| Formula | Case | Method | Remark | Result |
|---|---|---|---|---|
| amorphous gallium zinc oxide with an atomic Ga:Zn ratio of 1:1 | Zn atom (bonded to 4 O; 3.12 Å from the defect) at interstitial H (charge -1; as a hydroxyl; nearest metals Ga at 2.5 Å, Ga at 2.5 Å, Zn at 2.5 Å, Zn at 2.6 Å and Zn at 2.8 Å) | r²SCAN | such values missed their lab check; a learned potential made the glass; metals trap two of the electrons, and in HSE06 such forms are almost never as stable as charge +1 | ⁶⁷Zn quadrupole coupling C_Q (eQV_zz/h) -13.2 MHz; EFG asymmetry parameter η 0.23 |
| underdense amorphous InGaZnO4 of density 5.24 g/cm³ | Zn atom (bonded to 4 O; 3.63 Å from the defect) at an O vacancy holding one H (charge +1; as H on metal; the missing O was bonded to 1 In, 1 Ga and 1 Zn; nearest metals Ga at 1.5 Å, Zn at 2.4 Å, In at 3.3 Å, Zn at 3.4 Å and Zn at 3.4 Å) | r²SCAN | such values missed their lab check; a learned potential made the glass | ⁶⁷Zn quadrupole coupling C_Q (eQV_zz/h) 39.2 MHz; EFG asymmetry parameter η 0.43 |
| amorphous In-Ga-Zn oxide (In:Ga:Zn = 1:1:4) | Zn atom (bonded to 4 O; 2.95 Å from the defect) at an O vacancy holding one H (charge -1; as H on metal; the missing O was bonded to 4 Zn; nearest metals Zn at 1.9 Å, Zn at 2.1 Å, Zn at 2.1 Å, Zn at 2.8 Å and Zn at 3.0 Å) | HSE06 on r²SCAN geometries | such values missed their lab check; a learned potential made the glass; it may ionize in a larger cell; metals trap two of the electrons, and in HSE06 such forms are almost never as stable as charge +1 | ⁶⁷Zn quadrupole coupling C_Q (eQV_zz/h) -13.7 MHz |
| amorphous gallium zinc oxide with an atomic Ga:Zn ratio of 1:5 | Zn atom (bonded to 4 O at 1.90 to 2.02 Å), defect-free quenched configuration #2 | LAK on r²SCAN geometries | such values missed their lab check; a learned potential made the glass | ⁶⁷Zn quadrupole coupling C_Q (eQV_zz/h) -13.4 MHz |
| amorphous phase of In-Ga-Zn-O with 1:1:2 cation stoichiometry | Zn atom (bonded to 4 O at 1.90 to 2.03 Å), defect-free quenched configuration #4 | LAK on r²SCAN geometries | such values missed their lab check; a learned potential made the glass; the sign means little, as η is near 1 | ⁶⁷Zn quadrupole coupling C_Q (eQV_zz/h) -19.1 MHz |
| amorphous phase of In-Ga-Zn-O with 1:3:6 cation stoichiometry | Zn atom (bonded to 5 O; 2.65 Å from the defect) at an O vacancy holding one H (charge +1; as H on metal; the missing O was bonded to 1 Ga and 2 Zn; nearest metals Ga at 1.8 Å, Zn at 1.9 Å, Zn at 2.3 Å, Zn at 2.6 Å and Ga at 3.3 Å) | HSE06 on r²SCAN geometries | such values missed their lab check; a learned potential made the glass | ⁶⁷Zn quadrupole coupling C_Q (eQV_zz/h) 23.7 MHz |
| amorphous indium zinc oxide with an atomic In:Zn ratio of 1:2 | Zn atom (bonded to 4 O at 1.95 to 2.11 Å), defect-free quenched configuration #1 | HSE06 on r²SCAN geometries | such values missed their lab check; a learned potential made the glass | ⁶⁷Zn quadrupole coupling C_Q (eQV_zz/h) 22.3 MHz |
| amorphous phase of In-Ga-Zn-O with 1:4:1 cation stoichiometry | Zn atom (bonded to 4 O at 1.87 to 2.07 Å), defect-free quenched configuration #1 | HSE06 on r²SCAN geometries | such values missed their lab check; a learned potential made the glass | ⁶⁷Zn quadrupole coupling C_Q (eQV_zz/h) 26.7 MHz |